Calculated properties

Within r2SCAN, SrCu4TiO(PO4)4 [P4212] is found to have a nearest neighbours (P–O) of 1.53 Å, a nearest neighbours (Ti–O) of 1.70 Å, a nearest neighbours (Cu–O) of 1.92 Å and a nearest neighbours (Sr–O) of 2.61 Å.
KNaLaNbO5 [P4/nmm] was studied in r2SCAN, where its nearest neighbours (Nb–O) equals 1.83 Å, its nearest neighbours (Na–O) equals 2.25 Å, its nearest neighbours (La–O) equals 2.52 Å and its nearest neighbours (K–O) equals 2.91 Å.
Cs2VS3 [Cmcm] was studied in r2SCAN+rVV10, where its nearest neighbours (V–S) equals 2.17 Å and its nearest neighbours (Cs–S) equals 3.46 Å.
RbScCr$_2$O$_8$ [C2/m] was studied in r2SCAN, where its nearest neighbours (Cr–O) equals 1.60 Å, its nearest neighbours (Sc–O) equals 2.08 Å and its nearest neighbours (Rb–O) equals 2.95 Å.
Within r2SCAN+U, Ba2La2MnW2O12 [R-3m] is found to have a nearest neighbours (W–O) of 1.85 Å, a nearest neighbours (Mn–O) of 2.09 Å, a nearest neighbours (La–O) of 2.61 Å and a nearest neighbours (Ba–O) of 2.79 Å.
Au$_2$P$_3$ [C2/m] was studied in r2SCAN, where its nearest neighbours (P–P) equals 2.21 Å and its nearest neighbours (Au–P) equals 2.34 Å.
Within r2SCAN, BaAsF5 [Pbcm] is found to have a nearest neighbours (As–F) of 1.80 Å and a nearest neighbours (Ba–F) of 2.66 Å.
delafossite-type NdCuO$_2$ was studied in r2SCAN, where its nearest neighbours (Cu–O) equals 1.80 Å and its nearest neighbours (Nd–O) equals 2.40 Å.
zirconium pentatelluride [Cm] was studied in r2SCAN+rVV10, where its nearest neighbours (Te–Te) equals 2.91 Å and its nearest neighbours (Zr–Te) equals 2.94 Å.
chromium disilicide [I4/mmm] was studied in r2SCAN, where its nearest neighbours (Si–Si) equals 2.43 Å and its nearest neighbours (Cr–Si) equals 2.48 Å.
ScCrO3 [Pnma] was studied in r2SCAN+U, where its nearest neighbours (Cr–O) equals 1.96 Å and its nearest neighbours (Sc–O) equals 2.07 Å.
MnTe2 [Pnnm] was studied in r2SCAN, where its nearest neighbours (Te–Te) equals 2.79 Å and its nearest neighbours (Mn–Te) equals 2.86 Å.
Within r2SCAN, VN [I41md] is found to have a nearest neighbours (V–N) of 2.04 Å.
Y5Ge4 [Cmce] was studied in r2SCAN, where its nearest neighbours (Ge–Ge) equals 2.78 Å and its nearest neighbours (Y–Ge) equals 2.97 Å.
Ag$_6$SiF$_{12}$ [R-3] was studied in r2SCAN, where its nearest neighbours (Si–F) equals 1.70 Å and its nearest neighbours (Ag–F) equals 2.16 Å.
Within r2SCAN+U, Magnéli phase Ti$_7$O$_{13}$ is found to have a nearest neighbours (Ti–O) of 1.80 Å.
Within r2SCAN+U, Sr$_4$Cr$_3$O$_9$ [P1] is found to have a nearest neighbours (Cr–O) of 1.89 Å and a nearest neighbours (Sr–O) of 2.40 Å.
Within r2SCAN, Rb$_2$Be$_2$Si$_2$O$_7$ [Pnn2] is found to have a nearest neighbours (Be–O) of 1.53 Å, a nearest neighbours (Si–O) of 1.61 Å and a nearest neighbours (Rb–O) of 2.86 Å.
Within r2SCAN, YB2C [Pbam] is found to have a nearest neighbours (B–C) of 1.60 Å and a nearest neighbours (Y–C) of 2.58 Å.
Ca$_2$CrTaO$_6$ [C2/m] was studied in r2SCAN+U, where its nearest neighbours (Cr–O) equals 1.97 Å, its nearest neighbours (Ta–O) equals 1.98 Å and its nearest neighbours (Ca–O) equals 2.32 Å.
EuGa2Se4 [Cccm] was studied in r2SCAN+rVV10, where its nearest neighbours (Ga–Se) equals 2.40 Å and its nearest neighbours (Eu–Se) equals 3.18 Å.
Within r2SCAN, KFe$_2$S$_3$ [Cmcm] is found to have a nearest neighbours (Fe–S) of 2.21 Å and a nearest neighbours (K–S) of 3.44 Å.
Within r2SCAN, Cs2LiAl3F12 [R-3m] is found to have a nearest neighbours (Al–F) of 1.75 Å, a nearest neighbours (Li–F) of 2.06 Å and a nearest neighbours (Cs–F) of 3.02 Å.
Ba2ZnP2 [Ibam] was studied in r2SCAN+rVV10, where its nearest neighbours (Zn–P) equals 2.50 Å and its nearest neighbours (Ba–Zn) equals 3.20 Å.
Within r2SCAN, Na$_2$SrP$_4$O$_{12}$ [P4/nbm] is found to have a nearest neighbours (P–O) of 1.48 Å, a nearest neighbours (Na–O) of 2.32 Å and a nearest neighbours (Sr–O) of 2.57 Å.
Mg$_4$SiS$_6$ [Cc] was studied in r2SCAN, where its nearest neighbours (Si–S) equals 2.10 Å and its nearest neighbours (Mg–S) equals 2.45 Å.
Ba$_3$Zr$_2$TiO$_9$ [P-3m1] was studied in r2SCAN, where its nearest neighbours (Ti–O) equals 1.99 Å, its nearest neighbours (Zr–O) equals 2.09 Å and its nearest neighbours (Ba–O) equals 2.90 Å.
Within r2SCAN+rVV10, AgGaTeS [I212121] is found to have a nearest neighbours (Ga–S) of 2.31 Å, a nearest neighbours (Ag–S) of 2.58 Å and a nearest neighbours (Ga–Te) of 2.59 Å.
tetragonal Sr2ZrIrO6 [I4/m] was studied in r2SCAN, where its nearest neighbours (Ir–O) equals 1.99 Å, its nearest neighbours (Zr–O) equals 2.07 Å and its nearest neighbours (Sr–O) equals 2.64 Å.
Within r2SCAN, BaP10 [Cmc21] is found to have a nearest neighbours (P–P) of 2.15 Å and a nearest neighbours (Ba–P) of 3.34 Å.
WTeSe [C2/m] was studied in r2SCAN+rVV10, where its nearest neighbours (W–Se) equals 2.51 Å and its nearest neighbours (W–Te) equals 2.83 Å.
indium(II) sulfide [Pnnm] was studied in r2SCAN, where its nearest neighbours (In–S) equals 2.53 Å.